DFT results

Si (elemental silicon), point defect Be_{Si}, charge -1, spin 1/2, about C3v symmetry, nucleus: Si with 1 Be at 2.20 Å and 3 Si at 2.35 to 2.37 Å, 3.65 Å from the atom with the most spin, mean of 3 alike | HSE06 (remark: probably depends on the cell's size; the isotropic part lacks core polarization) | smallest-magnitude principal value of the ²⁹Si hyperfine tensor -2.46 MHz | ²⁹Si principal hyperfine coupling constant (intermediate in magnitude) -2.77 MHz | ²⁹Si A-tensor eigenvalue of greatest magnitude -12.5 MHz
beta-trisilicon tetranitride, (Va_{Si} + Ge_{Si}) complex, charge -1, spin 1/2, about C1 symmetry, nucleus: Si with 4 N at 1.69 to 1.74 Å, 1.69 Å from the atom with the most spin | HSE06 (remark: the isotropic part lacks core polarization) | smallest-magnitude principal value of the ²⁹Si hyperfine tensor 19.1 MHz | ²⁹Si principal hyperfine coupling constant (intermediate in magnitude) 26.5 MHz | ²⁹Si A-tensor eigenvalue of greatest magnitude 27.3 MHz
quartz (silicon(IV) oxide) (#154), point defect P_{Si}, charge 0, spin 1/2, about C2 symmetry, nucleus: Si with 4 O at 1.60 to 1.62 Å, 4.5 Å from the atom with the most spin, mean of 2 alike | HSE06 (remark: this charge is never the stable one; the isotropic part lacks core polarization) | smallest-magnitude principal value of the ²⁹Si hyperfine tensor 0.28 MHz | ²⁹Si principal hyperfine coupling constant (intermediate in magnitude) 0.81 MHz | ²⁹Si A-tensor eigenvalue of greatest magnitude 0.85 MHz
4H-carborundum (#186), point defect B_{i}, 4H polytype, charge 0, spin 1/2, about Cs symmetry, nucleus: Si with 3 C at 1.86 to 1.89 Å and 1 B at 1.90 Å, 2.57 Å from the atom with the most spin | HSE06 (remark: this charge is never the stable one; the isotropic part lacks core polarization) | smallest-magnitude principal value of the ²⁹Si hyperfine tensor -138 MHz | ²⁹Si principal hyperfine coupling constant (intermediate in magnitude) -139 MHz | ²⁹Si A-tensor eigenvalue of greatest magnitude -176 MHz